Relaxed structures from a DFT study of interstitial Ga near the interface of amorphous HfO2 on amorphous In3GaZn2O8

They can include metastable forms and reference structures, such as a clean host or a free molecule. Learned potentials proposed many of the starting structures, and made any amorphous part.

A periodic cell (Ga11Hf40In30O160Zn20, charge +3), relaxed in r2SCAN:
261
Lattice="11 0 0 0 11 0 0 0 26.6804" pbc="T T T"
In 1.643 9.35 0.235
O 4.465 5.699 0.293
Zn 7.045 2.815 0.52
O 5.047 10.937 0.541
Ga 0.803 4.126 0.695
O 3.397 8.281 0.666
O 10.481 5.464 0.906
In 9.757 1.749 0.974
Zn 4.717 1.725 1.213
O 0.227 7.883 1.171
O 7.111 4.687 1.358
O 7.466 9.675 1.463
Ga 6.903 7.879 1.597
O 8.611 7.267 1.662
In 9.667 9.403 1.759
O 0.568 2.686 1.923
O 1.919 5.096 1.929
O 0.699 10.258 1.932
In 3.631 6.498 1.985
In 4.559 9.565 2.011
In 1.734 1.016 2.335
O 6.412 2.219 2.416
In 8.857 5.223 2.369
Ga 0.684 6.477 2.379
Zn 7.194 0.328 2.484
O 9.21 0.381 2.49
O 3.49 2.171 2.616
Zn 5.845 4.071 2.663
O 5.393 7.659 2.662
O 9.142 3.155 2.793
O 3.014 10.445 3.12
O 2.112 7.375 3.179
Zn 2.942 3.903 3.318
O 4.545 5.108 3.463
O 5.68 10.651 3.558
O 10.468 5.939 3.655
In 1.433 9.19 3.778
O 10.2 9.068 3.872
Zn 4.208 0.824 4.024
Zn 7.771 2.458 4.004
In 10.94 3.439 4.047
O 7.804 5.593 4.22
O 0.632 1.288 4.28
In 9.876 0.102 4.56
In 5.693 6.598 4.716
In 9.169 7.354 4.69
O 7.208 8.124 4.709
O 1.791 4.029 4.801
O 7.913 0.666 4.902
In 6.568 9.917 5.386
O 3.433 1.385 5.608
O 3.771 6.95 5.649
O 6.96 3.09 5.659
O 9.692 3.637 5.652
O 1.766 9.272 5.804
Ga 8 4.65 5.888
In 1.479 1.117 6.303
In 2.563 5.292 6.286
O 4.671 9.733 6.342
O 6.273 5.533 6.388
O 10.599 0.03 6.524
O 9.799 7.954 6.552
Ga 3.297 8.48 6.571
Zn 5.436 3.57 6.931
Ga 4.203 0.413 7.022
In 7.569 1.431 6.989
Zn 0.244 9.144 7.033
O 7.437 10.349 7.212
O 8.778 5.317 7.445
O 5.527 1.573 7.453
O 3.79 4.277 7.543
O 0.937 5.553 7.48
In 10.527 3.978 7.694
O 2.65 0.253 7.945
O 0.805 2.257 7.945
Ga 9.095 7.05 7.965
O 9.039 2.326 8.075
Zn 6.316 6.052 8.223
O 2.799 8.076 8.286
In 10.249 0.574 8.594
O 6.301 4.072 8.806
O 7.487 7.559 8.751
O 0.436 9.762 8.873
Zn 1.425 6.717 9.012
In 6.985 9.667 9.118
O 10.374 7.025 9.291
Zn 2.07 1.936 9.405
Zn 5.399 1.313 9.501
In 4.281 4.454 9.617
In 2.571 9.766 9.576
O 4.941 10.378 9.583
O 7.271 1.208 9.696
O 9.008 10.031 9.745
In 7.984 3.363 9.777
O 10.014 4.239 9.806
O 3.944 2.43 9.891
O 5.251 6.41 9.87
O 2.614 5.661 10.254
Ga 10.464 8.798 10.284
O 10.403 1.204 10.537
O 1.297 8.042 10.716
O 2.284 0.447 10.772
Ga 9.777 5.908 10.793
In 6.989 7.064 11.046
In 3.749 7.188 11.149
O 1.633 2.96 11.21
O 7.984 5.256 11.171
O 6.608 9.087 11.177
In 8.494 0.568 11.265
O 9.142 7.662 11.351
In 10.583 3.036 11.606
O 3.512 9.152 11.614
Ga 5.119 10.119 11.582
O 8.473 2.689 11.783
Zn 0.731 0.386 11.866
In 3.544 1.911 11.951
O 4.054 4.083 12.076
In 2.017 4.793 12.12
O 10.777 9.7 12.099
O 5.424 0.884 12.221
O 10.856 5.242 12.184
O 5.387 6.776 12.577
In 1.341 8.372 12.805
Zn 8.059 4.221 12.912
O 8.035 10.685 13.041
In 9.12 8.799 13.126
O 10.822 1.522 13.175
O 2.592 6.61 13.194
Ga 4.991 5.097 13.257
O 2.632 1.002 13.615
O 5.197 9.848 13.684
O 6.405 4.097 13.797
O 10.712 7.518 13.888
O 1.239 3.948 13.971
Zn 5.866 8.049 14.041
O 7.715 7.689 14.079
Hf 6.375 0.395 14.219
O 9.205 4.609 14.416
Hf 10.98 5.605 14.377
Zn 3.39 10.366 14.379
Zn 9.8 0.736 14.692
Hf 1.197 2.051 14.697
O 2.236 8.779 14.713
O 4.338 5.293 15.003
O 5.227 1.932 15.088
Hf 3.174 6.985 15.331
O 8.113 0.385 15.401
O 0.526 10.986 15.401
Zn 8.296 6.717 15.572
O 10.439 2.435 15.687
O 4.904 7.993 15.734
Hf 5.846 3.895 15.759
O 1.51 5.935 15.826
O 2.498 2.373 16.233
O 5.865 10.739 16.187
O 10.012 5.955 16.268
O 7.512 2.786 16.364
Hf 9.257 3.874 16.423
O 7.005 5.418 16.399
O 3.167 10.679 16.366
Hf 1.36 9.744 16.659
Hf 4.366 1.211 16.813
O 7.67 7.935 17.07
Hf 7.858 0.909 17.306
O 2.546 7.804 17.314
O 10.851 8.271 17.338
Hf 5.872 8.951 17.276
O 4.682 3.446 17.368
O 0.176 4.121 17.591
Hf 0.643 6.382 17.631
O 9.588 10.671 17.658
Hf 2.045 3.295 17.918
O 8.674 4.626 18.24
O 5.973 1.287 18.268
O 9.256 2.045 18.301
Hf 9.108 8.803 18.316
Hf 7.104 5.992 18.364
O 5.33 7.296 18.409
O 7.308 10.067 18.507
O 1.396 10.604 18.518
O 3.398 1.856 18.673
O 2.228 5.188 18.713
O 4.645 9.787 18.768
O 0.901 2.097 19.079
Hf 3.536 8.056 19.171
Hf 10.528 0.517 19.28
Hf 5.226 2.973 19.389
Hf 10.112 3.651 19.419
O 6.15 4.715 19.468
O 10.716 5.867 19.521
O 8.377 7.17 19.475
O 1.498 7.714 19.765
O 10.156 9.383 19.953
Hf 2.629 0.554 20.06
Hf 6.251 10.992 20.127
O 6.828 2.221 20.447
Hf 1.568 5.766 20.617
O 3.699 6.626 20.613
O 4.58 1.056 20.745
O 9.922 1.942 20.733
O 8.811 4.479 20.781
O 2.983 9.589 20.774
O 0.766 0.116 21.017
O 0.581 3.981 21.013
O 8.011 10.893 21.04
O 4.322 3.707 21.107
Hf 9.347 6.369 21.117
Hf 0.768 9.035 21.219
O 2.354 1.919 21.627
O 5.866 9.615 21.661
Hf 7.445 3.464 21.83
O 0.15 6.975 21.912
Hf 0.414 2.139 22.04
O 8.027 7.658 22.026
Hf 4.434 5.517 22.149
O 6.457 5.208 22.319
O 2.325 5.642 22.517
Hf 8.002 9.609 22.494
Hf 4.115 2.195 22.616
Hf 4.066 9.226 22.607
O 10.107 9.389 22.758
O 2.023 8.582 22.882
O 6.184 2.324 23.148
O 8.914 5.488 23.102
O 4.051 0.139 23.169
O 8.818 2.705 23.216
O 4.85 7.362 23.223
O 4.104 4.085 23.608
O 0.594 0.672 23.72
Hf 7.259 6.641 23.664
O 0.392 3.239 23.793
Hf 1.395 6.873 23.777
O 8.528 10.931 24.207
O 7.171 8.674 24.26
Hf 7.514 1.749 24.536
Hf 9.714 4.21 24.482
O 3.18 1.958 24.572
Hf 10.447 10.23 24.57
O 3.923 9.24 24.821
O 6.117 0.265 24.94
O 5.765 5.813 24.905
O 10.947 5.911 24.896
O 2.845 6.317 25.062
Hf 4.099 0.21 25.249
O 0.544 8.501 25.242
Hf 1.159 1.891 25.275
O 7.933 3.581 25.462
O 8.383 6.366 25.479
Hf 4.504 7.381 25.498
Hf 3.903 4.247 25.573
Hf 7.241 9.882 25.961
O 10.82 0.527 26.18
O 10.559 3.141 26.193
O 2.14 3.574 26.246
O 9.235 9.16 26.196
Zn 6.939 5.294 26.28
Hf 10.062 7.131 26.268
O 5.18 2.904 26.417
O 2.384 0.33 26.463
O 7.931 1.13 26.628
O 6.118 8.193 26.611

A periodic cell (Ga11Hf40In30O160Zn20, net moment 1 μB), relaxed in r2SCAN:
261
Lattice="11 0 0 0 11 0 0 0 26.6804" pbc="T T T"
O 7.977 1.071 0.002
In 1.794 9.184 0.247
O 4.361 5.679 0.309
O 4.104 0.128 0.605
Ga 0.897 4.011 0.745
O 3.568 8.242 0.685
In 9.742 1.832 0.95
O 10.586 5.411 0.937
Zn 4.665 1.913 1.016
O 0.407 7.819 1.187
Zn 6.907 7.292 1.301
O 6.879 9.896 1.276
O 7.027 5.213 1.392
O 8.832 7.384 1.576
In 9.767 9.356 1.763
Zn 7.291 0.655 1.854
In 4.88 9.587 1.946
O 0.877 10.255 1.865
O 0.575 2.595 1.964
O 1.989 4.968 1.993
In 3.719 6.501 2.08
In 8.886 5.273 2.309
Ga 0.748 6.354 2.348
O 9.22 0.286 2.432
Zn 5.858 4.085 2.374
In 1.866 0.958 2.537
O 3.506 2.232 2.61
O 6.223 2.154 2.646
O 5.479 7.605 2.603
O 9.079 3.179 2.701
O 2.129 7.184 3.29
O 3.115 10.165 3.279
Zn 2.972 3.932 3.472
O 4.611 5.04 3.462
O 10.558 5.8 3.671
In 1.431 9.023 3.731
Zn 4.808 1.391 3.883
O 10.313 9.053 3.878
O 5.552 10.535 3.877
Zn 7.778 2.442 3.95
In 10.907 3.449 4.011
O 7.902 5.675 4.194
O 0.651 1.29 4.281
In 5.9 6.741 4.544
In 9.94 0.088 4.557
In 9.354 7.316 4.721
O 7.476 8.177 4.851
O 8.027 0.758 4.952
O 1.806 3.673 5.016
Ga 4.002 9.886 4.95
O 4.346 8.015 5.173
O 3.574 1.014 5.372
In 6.877 9.965 5.512
O 6.91 3.157 5.577
O 9.633 3.616 5.638
Ga 7.977 4.699 5.805
O 2.063 9.168 5.795
In 1.583 1.481 6.222
O 6.178 5.601 6.293
In 2.422 5.215 6.384
O 10.791 0.094 6.512
Ga 3.091 7.681 6.534
O 10.054 7.988 6.555
O 5.013 10.042 6.558
In 7.6 1.586 6.933
Zn 5.431 3.74 6.854
Zn 0.458 9.271 6.987
Ga 4.326 0.636 7.096
O 8.718 5.454 7.346
O 7.755 10.524 7.327
O 3.693 4.06 7.543
O 5.612 1.794 7.552
O 0.812 5.436 7.639
In 10.383 3.975 7.734
O 2.7 0.54 7.877
Ga 9.141 7.172 7.905
O 0.762 2.335 7.957
Zn 6.467 6.124 8.125
O 9.005 2.362 8.158
O 2.922 8.055 8.439
In 10.269 0.572 8.553
O 7.523 7.695 8.657
O 6.367 4.161 8.772
O 0.551 9.771 8.893
Zn 1.292 6.634 9.072
In 7.051 9.785 9.133
O 10.306 7.066 9.316
Zn 2.055 2.094 9.405
In 2.676 9.998 9.387
In 4.345 4.464 9.548
Zn 5.447 1.389 9.596
O 4.918 10.467 9.565
O 5.313 6.438 9.73
O 7.291 1.175 9.826
O 9.099 10.046 9.798
O 3.974 2.482 9.947
In 7.941 3.361 9.862
O 9.921 4.285 9.854
O 2.666 5.624 10.191
Ga 10.516 8.798 10.299
O 10.444 1.267 10.5
In 3.684 7.396 10.568
O 2.294 0.535 10.727
Ga 9.71 5.944 10.831
O 1.226 7.838 10.782
In 6.923 7.097 11.067
O 6.542 9.12 11.12
O 1.614 3.034 11.194
O 7.906 5.285 11.22
In 8.616 0.581 11.326
O 9.075 7.682 11.37
O 3.44 9.175 11.525
In 10.585 3.081 11.65
Ga 5.059 10.146 11.575
Zn 0.758 0.389 11.834
O 8.479 2.706 11.85
In 3.513 1.969 11.978
O 4.008 4.093 12.129
In 2.02 4.873 12.085
O 10.815 9.689 12.085
O 5.38 0.907 12.227
O 10.832 5.277 12.188
O 5.21 6.83 12.468
In 1.348 8.336 12.81
Zn 8.061 4.267 12.955
O 8.027 10.656 13.046
O 10.77 1.474 13.147
In 9.111 8.787 13.146
Ga 4.956 5.169 13.231
O 2.228 6.478 13.461
O 2.56 0.979 13.569
O 5.144 9.852 13.633
O 6.372 4.157 13.77
O 1.175 3.889 13.931
Zn 5.785 8.031 13.949
O 10.664 7.57 13.954
O 7.643 7.662 14.029
Hf 6.333 0.4 14.2
O 9.241 4.652 14.418
Hf 0.063 5.649 14.396
Zn 3.349 10.37 14.354
Zn 9.756 0.695 14.694
Hf 1.143 2.032 14.685
O 2.235 8.769 14.711
O 4.316 5.314 14.995
O 5.202 1.934 15.059
O 8.052 0.409 15.397
Hf 3.105 6.954 15.389
O 0.45 10.925 15.382
Zn 8.298 6.706 15.524
O 10.39 2.403 15.666
Hf 5.818 3.902 15.733
O 4.87 7.975 15.665
O 1.517 5.819 15.951
O 5.805 10.734 16.131
O 2.446 2.383 16.206
O 7.489 2.805 16.347
O 10.023 5.978 16.275
O 3.084 10.735 16.3
Hf 9.255 3.887 16.401
O 6.968 5.438 16.361
Hf 1.343 9.724 16.649
Hf 4.331 1.211 16.811
O 7.649 7.935 17.029
Hf 5.814 8.922 17.175
Hf 7.799 0.923 17.31
O 4.66 3.403 17.317
O 2.506 7.819 17.318
O 10.803 8.291 17.39
O 0.121 4.083 17.596
Hf 0.632 6.42 17.694
O 9.49 10.66 17.658
Hf 2.006 3.307 17.899
O 8.617 4.624 18.207
O 5.94 1.259 18.266
O 9.234 2.049 18.25
Hf 7.07 6.002 18.328
Hf 9.035 8.787 18.336
O 5.305 7.357 18.393
O 4.503 9.876 18.518
O 7.233 10.023 18.5
O 1.294 10.644 18.468
O 3.36 1.87 18.654
O 2.195 5.151 18.739
O 0.889 2.111 19.12
Hf 10.49 0.53 19.219
O 5.984 4.789 19.344
Hf 3.594 8.122 19.31
Hf 5.242 2.968 19.393
Hf 10.04 3.646 19.409
O 10.672 5.847 19.503
O 8.345 7.152 19.471
O 1.473 7.68 19.732
O 9.998 9.441 20.035
Hf 5.946 10.686 20.032
Hf 2.519 0.623 20.055
O 6.822 2.351 20.465
Hf 1.539 5.745 20.636
O 4.526 0.997 20.695
O 9.805 1.901 20.69
O 8.714 4.453 20.73
O 3.643 6.588 20.653
O 2.749 9.653 20.714
O 5.16 9.019 20.886
O 0.659 0.142 20.978
O 0.477 3.98 21.012
O 4.293 3.624 21.098
Hf 9.317 6.301 21.119
Hf 0.74 9.039 21.195
O 7.395 10.648 21.378
O 2.313 1.873 21.695
O 0.126 6.93 21.895
Hf 0.313 2.118 22.024
Hf 7.51 3.375 21.954
Hf 4.438 5.421 22.145
O 8.088 7.599 22.055
O 6.453 5.102 22.345
O 2.305 5.564 22.508
Hf 3.991 9.023 22.546
Hf 4.163 2.088 22.606
Hf 8.336 9.517 22.614
O 2.029 8.483 22.815
O 10.34 9.378 22.846
O 8.885 5.362 23.068
O 4.217 10.96 23.065
O 6.213 2.236 23.249
O 4.949 7.239 23.2
O 8.92 2.554 23.255
O 0.423 0.757 23.616
O 4.081 3.984 23.578
Hf 7.251 6.553 23.732
O 0.474 3.269 23.759
Hf 1.369 6.787 23.797
O 7.298 8.645 24.136
O 8.639 10.855 24.307
O 3.216 1.807 24.543
Hf 9.746 4.169 24.484
Hf 7.548 1.651 24.693
O 3.962 9.043 24.732
Hf 10.717 10.221 24.732
O 10.97 5.816 24.907
O 5.788 5.66 24.958
O 2.854 6.207 25.006
Hf 3.987 0.004 25.156
O 6.07 0.169 25.195
Hf 1.143 1.895 25.166
O 0.545 8.312 25.239
O 8.058 3.49 25.419
Hf 3.873 4.26 25.541
O 8.431 6.322 25.451
Hf 4.562 7.276 25.55
O 1.921 10.711 25.491
Hf 7.354 9.764 25.917
O 10.787 0.669 26.187
O 10.652 3.192 26.177
O 2.235 3.389 26.306
Zn 6.78 4.611 26.271
Hf 10.077 7.068 26.304
O 9.364 9.172 26.283
O 5.297 3.134 26.424
O 6.223 8.095 26.355

A periodic cell (Ga11Hf40In30O160Zn20, net moment 1 μB), relaxed in r2SCAN:
261
Lattice="11 0 0 0 11 0 0 0 26.6804" pbc="T T T"
O 4.426 5.657 0.246
In 1.91 9.227 0.163
Zn 7.171 6.728 0.269
O 4.277 0.161 0.507
O 3.626 8.232 0.64
Ga 0.818 4.093 0.771
In 9.587 1.849 0.918
O 10.543 5.513 0.937
Zn 4.932 1.869 1.176
O 0.478 7.861 1.161
O 7.097 5.087 1.332
O 7.01 9.903 1.422
O 8.667 7.455 1.639
O 0.993 10.424 1.583
In 10.123 9.49 1.745
O 2.027 5.08 1.916
In 4.773 9.677 1.921
O 0.528 2.675 1.971
In 3.868 6.514 2.007
O 9.318 0.3 2.41
In 8.908 5.357 2.404
Ga 0.897 6.498 2.405
In 1.801 1.058 2.51
Ga 7.301 8.393 2.516
O 3.546 2.232 2.615
O 6.334 2.202 2.578
Zn 5.965 4.094 2.567
O 5.567 7.762 2.625
O 9.102 3.277 2.717
Zn 7.326 0.358 2.791
O 2.36 7.333 3.221
O 3.163 10.446 3.161
Zn 3.031 3.954 3.365
O 4.667 5.143 3.49
O 10.645 5.954 3.636
O 5.771 10.585 3.763
O 10.783 9.093 3.855
Zn 4.415 0.948 3.959
Zn 7.793 2.602 3.97
In 10.925 3.426 4.02
O 8.146 8.958 4.042
In 1.89 9.121 4.06
O 0.601 1.29 4.32
O 7.988 5.915 4.323
In 9.921 10.945 4.561
In 9.527 7.453 4.666
O 8.117 0.859 4.787
O 1.812 3.9 4.838
In 5.498 6.714 4.931
O 3.428 1.287 5.535
In 6.42 9.313 5.469
O 6.977 3.149 5.635
O 9.705 3.802 5.641
Ga 7.98 4.752 5.85
O 3.587 6.795 5.951
O 1.855 9.107 6.101
In 1.471 1.284 6.3
In 2.446 5.108 6.406
O 6.201 5.434 6.407
O 10.653 0.034 6.566
O 9.782 8.035 6.602
O 4.615 9.644 6.676
In 7.551 1.352 6.774
Zn 5.431 3.545 6.917
Ga 3.336 8.333 6.905
Ga 4.177 0.403 6.978
Zn 0.241 9.19 7.128
O 7.386 10.273 7.082
O 5.54 1.542 7.42
O 8.657 5.366 7.5
O 3.723 4.08 7.606
O 0.837 5.551 7.566
In 10.393 3.992 7.711
O 2.631 0.437 7.971
O 0.733 2.335 7.969
O 8.928 2.271 8.035
Ga 9.029 7.106 7.968
Zn 6.416 5.971 8.223
In 10.215 0.587 8.592
O 7.426 7.613 8.746
O 2.897 8.044 8.679
O 6.275 4 8.842
O 0.476 9.77 8.982
Zn 1.286 6.658 9.112
In 6.953 9.749 9.074
O 10.273 7.03 9.313
Zn 5.37 1.338 9.44
Zn 2.034 2.055 9.414
In 4.288 4.422 9.635
In 2.582 9.977 9.557
O 4.84 10.418 9.63
O 7.218 1.07 9.742
O 9.005 10.009 9.725
In 7.943 3.265 9.777
O 9.919 4.225 9.828
O 5.276 6.359 9.8
O 3.933 2.421 9.953
O 2.615 5.632 10.24
Ga 10.436 8.779 10.333
O 10.351 1.225 10.54
In 3.698 7.35 10.716
O 2.22 0.544 10.823
Ga 9.692 5.91 10.819
O 1.137 7.846 10.832
In 6.926 7.091 11.053
O 6.52 9.108 11.126
O 1.572 3.026 11.197
O 7.907 5.272 11.195
In 8.489 0.522 11.293
O 9.069 7.673 11.381
In 10.533 3.054 11.639
O 3.398 9.163 11.613
Ga 5.044 10.139 11.594
O 8.408 2.668 11.801
Zn 0.669 0.388 11.885
In 3.503 1.947 11.988
O 3.991 4.086 12.111
In 1.976 4.85 12.11
O 10.735 9.701 12.12
O 10.787 5.246 12.195
O 5.373 0.9 12.261
O 5.186 6.829 12.483
In 1.304 8.35 12.835
Zn 8.044 4.243 12.921
O 7.986 10.645 13.059
O 10.749 1.519 13.182
Ga 4.935 5.158 13.226
In 9.071 8.777 13.166
O 2.225 6.491 13.451
O 2.572 1 13.613
O 5.135 9.846 13.653
O 6.365 4.175 13.77
O 1.178 3.908 13.958
O 7.616 7.634 14.03
O 10.634 7.563 13.97
Zn 5.767 8.028 13.964
Hf 6.317 0.407 14.201
O 9.213 4.63 14.418
Hf 0.027 5.643 14.4
Zn 3.341 10.365 14.355
Zn 9.75 0.722 14.713
Hf 1.148 2.047 14.698
O 2.208 8.778 14.727
O 4.297 5.314 14.988
O 5.197 1.954 15.072
O 8.044 0.436 15.399
Hf 3.091 6.958 15.38
O 0.447 10.943 15.383
Zn 8.278 6.707 15.535
O 10.403 2.418 15.699
Hf 5.811 3.919 15.733
O 4.853 7.979 15.682
O 1.499 5.837 15.946
O 5.798 10.746 16.135
O 2.457 2.406 16.213
O 10.002 5.979 16.274
O 3.082 10.744 16.304
O 7.48 2.827 16.353
Hf 9.25 3.891 16.413
O 6.942 5.461 16.38
Hf 1.338 9.739 16.646
Hf 4.322 1.226 16.808
O 7.646 7.968 17.022
Hf 5.811 8.944 17.176
Hf 7.796 0.947 17.31
O 4.661 3.445 17.329
O 2.501 7.832 17.319
O 10.797 8.309 17.381
O 0.125 4.119 17.606
Hf 0.628 6.442 17.688
O 9.492 10.685 17.652
Hf 2.01 3.339 17.895
O 9.241 2.08 18.235
O 8.608 4.641 18.222
O 5.932 1.283 18.251
Hf 7.059 6.023 18.34
Hf 9.032 8.813 18.329
O 5.307 7.382 18.404
O 4.508 9.902 18.526
O 7.238 10.053 18.51
O 1.299 10.661 18.468
O 3.361 1.902 18.649
O 2.208 5.183 18.734
O 0.894 2.136 19.106
Hf 10.499 0.559 19.203
Hf 3.587 8.156 19.292
Hf 5.24 2.988 19.377
Hf 10.043 3.674 19.407
O 5.991 4.818 19.389
O 10.681 5.877 19.5
O 8.358 7.171 19.451
O 1.478 7.708 19.723
O 9.998 9.462 20.035
Hf 5.968 10.731 20.045
Hf 2.527 0.659 20.051
O 6.849 2.364 20.409
Hf 1.556 5.77 20.624
O 4.54 1.053 20.681
O 9.813 1.926 20.668
O 3.657 6.642 20.654
O 2.767 9.689 20.703
O 8.742 4.494 20.76
O 5.191 9.07 20.908
O 0.667 0.174 20.967
O 0.49 4.011 21.002
O 4.312 3.665 21.098
Hf 9.34 6.345 21.105
Hf 0.756 9.073 21.177
O 7.405 10.702 21.407
O 2.314 1.925 21.672
Hf 7.493 3.393 21.91
O 0.156 6.95 21.886
Hf 0.311 2.151 22.013
O 8.082 7.647 22
Hf 4.478 5.464 22.116
O 6.488 5.148 22.35
O 2.341 5.573 22.492
Hf 4.006 9.079 22.54
Hf 4.157 2.15 22.596
Hf 8.383 9.543 22.599
O 2.06 8.502 22.786
O 10.389 9.384 22.83
O 4.18 0.025 23.029
O 8.942 5.468 23.104
O 6.216 2.258 23.185
O 8.949 2.609 23.181
O 4.981 7.27 23.232
O 0.442 0.799 23.588
O 4.153 4.065 23.591
Hf 7.318 6.61 23.699
O 0.474 3.306 23.759
Hf 1.406 6.812 23.754
O 7.442 8.664 24.183
O 8.724 10.875 24.249
O 3.216 1.91 24.53
Hf 9.759 4.179 24.473
Hf 7.591 1.615 24.595
O 3.966 9.105 24.726
Hf 10.768 10.262 24.709
O 0.008 5.848 24.882
O 6.121 0.126 25.028
O 2.886 6.245 24.991
Hf 4.032 0.093 25.122
O 5.993 5.78 25.063
Hf 1.123 1.933 25.179
O 0.642 8.344 25.209
O 8.049 3.464 25.35
O 1.949 10.798 25.438
Hf 3.782 4.237 25.539
O 8.504 6.426 25.508
Hf 4.593 7.314 25.488
Hf 7.44 9.889 25.977
O 10.741 0.739 26.127
O 10.583 3.248 26.195
O 5.168 3.027 26.342
O 2.136 3.447 26.302
Zn 6.635 4.271 26.282
Hf 10.23 7.113 26.273
O 9.448 9.195 26.305
O 6.196 8.257 26.384
O 7.952 0.978 26.542
